First-principles data

Task: estimate the RPBE//r2SCAN+rVV10 result for the etch step (*Si)3SiBr + Br2(g) → (*Si)2SiBr2 + *SiBr (Br2 breaking the Si-Si back bond) on hydrogen-terminated silicon (111) with one Si-H bond per top-layer atom (1.15 nm² cell) (remark: not checked against measurements; a ligand bridges two atoms, which the equation doesn't show; other bonds change too).
Answer: reaction energy (from the separated reactants to the product) 1.94 eV

Q: What does r2SCAN-D4/SMD//B3LYP-D4 with no outer waters and a literature proton hydration energy give for the loss of H⁺ from [GaF(H₂O)₅]²⁺ to form [GaF(OH)(H₂O)₄]⁺ in aqueous solution (remark: the same calculation in ωB97M-V/SMD missed its lab check; the method's mean absolute error on like measurements is 4.0 log units)?
A: The pKa at 25 °C is -1.5.

Task: estimate the LAK + Boltzmann transport with a constant mean free path result for NiPdGe in P4/nmm, no. 129 (r2SCAN structure) (remark: the same calculation in r2SCAN missed its lab check; the mean Hall coefficient's sign depends on the scattering that is assumed).
Answer: ordinary weak-field Hall coefficient at 295 K (negative if electron-like) (field along a) -7.43 ×10⁻¹⁰ m³/C, ordinary weak-field Hall coefficient at 295 K (negative if electron-like) (field along c) -3.17 ×10⁻¹⁰ m³/C and ordinary weak-field Hall coefficient at 295 K (negative if electron-like) (averaged over directions) -6.01 ×10⁻¹⁰ m³/C

Q: What does a collision-limit estimate on r2SCAN-D4//PBE0-D3(BJ) give for the gas-phase reaction HfBr3 → HfBr2 + Br (remark: not checked against measurements)?
A: The log10 of an upper bound on the high-pressure rate constant in s⁻¹ (200 °C) is -34.2, the log10 of an upper bound on the high-pressure rate constant in s⁻¹ (300 °C) is -25.4 and the log10 of an upper bound on the high-pressure rate constant in s⁻¹ (400 °C) is -19.2.

Task: estimate the HSE06 (relaxed in HSE06) result for interstitial O in amorphous In-Ga-Zn oxide (In:Ga:Zn = 5:1:6) (at a site where it rests at charge 0 as a peroxide ion, with O bonded to Zn at 1.97 Å, Zn at 1.99 Å, and O bonded to In at 2.15 Å, In at 2.24 Å) (remark: a learned potential made the glass; not checked against measurements, and a related check on crystals missed; one site in one model).
Answer: effective correlation energy U -0.91 eV

Q: What does rev-vdW-DF2 with HSE06 band edges give for a vanadium atom occupying a Mo lattice site in 2H-MoS₂ (with the pure elements as reservoirs) (remark: not checked against measurements)?
A: The formation energy with Fermi level in mid gap is -0.49 eV and the most stable charge with Fermi level in mid gap is -1 e.

Q: What does r2SCAN give for interstitial Al (Alᵢ) in Al₃Nb in I4/mmm, no. 139 (D022 structure) (remark: not checked against measurements)?
A: The migration volume (along c) is 4.5 Å³, the Vineyard attempt frequency (along c) is 4.1 THz and the magnitude of the saddle's imaginary frequency (along c) is 4.3 THz.

Task: estimate the transition-state theory on optB88-vdW//r2SCAN+rVV10 result for the reaction HfCp(NMe2)3 → C11H22HfN3* + H* (by C-H scission; HfCp(NMe2)3 = (cyclopentadienyl)tris(dimethylamido)hafnium) at a full inhibitor layer of hexafluoroacetylacetone (enol) (bound by Hhfac → C5HO2F6* + ½ H2; 2.0 per nm²) on bare W(110) surface (1.48 nm² cell, gas at 10 Pa) (remark: not checked against measurements; a product has no bond to the surface, and might desorb; with estimated vibrations).
Answer: log10 of the reverse rate constant in s⁻¹ (250 °C) 2.2